DFT results

Formula & Space group & Functional & Bulk modulus [GPa] \\
\hline
Mg3Fe3As4O16 & P2_1/c, monoclinic & r2SCAN+U & 64 \\
Mn4Co3 & R-3 & r²SCAN & 170 \\
MgNi2Sn & Fm-3m & r²SCAN & 130 \\
monoclinic MoGd2O6 & - & r²SCAN & 119 \\
Al2SbAs & I-42d, tetragonal & r2SCAN+rVV10 & 66 \\
ZrScN2 & P4/mmm, tetragonal & r2SCAN+rVV10 & 246 \\
YCrB2O6 & R-3, rhombohedral & r²SCAN & 177 \\
Be2MgTe3 & Cc, monoclinic & r2SCAN+rVV10 & 52 \\
AuSi & Pnma, orthorhombic & r²SCAN & 98 \\
ScAgTe2 & P-42_1m, tetragonal & r2SCAN+rVV10 & 54 \\
Tl2GeO3 & Cmc2_1, orthorhombic & r2SCAN+rVV10 & 28 \\
lanthanum borogermanate stillwellite & P3_1, trigonal & r²SCAN & 143 \\
Sc11Ge10 & I4/mmm & GGA-PBEsol & 93 \\
Pb3SrS4 & R-3m, rhombohedral & r2SCAN+rVV10 & 59 \\
V4SnO12 & C2/c, monoclinic & r²SCAN & 61 \\
AlPtY & Pnma, orthorhombic & r²SCAN & 121 \\
V3MoO6 & R3 & r2SCAN+U+rVV10 & 220 \\
Fe(C2H2N9)2·4H2O & P2_1/c, monoclinic & r2SCAN+rVV10 & 31 \\
BaZnP2O7 (barium zinc pyrophosphate) & P-1, triclinic & r2SCAN+rVV10 & 69 \\
AlRh4Mg3 & P4/mmm, tetragonal & r²SCAN & 145 \\
SnPtY2 & P2_1/m, monoclinic & r²SCAN & 82 \\
MoCu2O4 & C2/c, monoclinic & r2SCAN+rVV10 & 76 \\
Cs8Cd7In8RuF48 & Cm & r²SCAN & 35 \\
Ti3ZnN2 & P6_3/mmc, hexagonal & GGA-PBEsol & 177 \\
Al2Cu4Ce & I4/mmm, tetragonal & r²SCAN & 105 \\
ScNbNi2Sn2 & I-42d & r²SCAN & 131 \\
BiO(NO3) (bismuthyl nitrate) & Aem2, orthorhombic & r²SCAN & 26 \\
La2NCl & R-3m, rhombohedral & r²SCAN & 75 \\
WGd6O12 & R-3, rhombohedral & r2SCAN+rVV10 & 155 \\
Zr3Li4O8 & P2/c, monoclinic & r2SCAN+rVV10 & 120 \\
GaAl2P3 & P3m1 & r²SCAN & 89 \\
Hf3B4 & Immm, orthorhombic & r²SCAN & 223 \\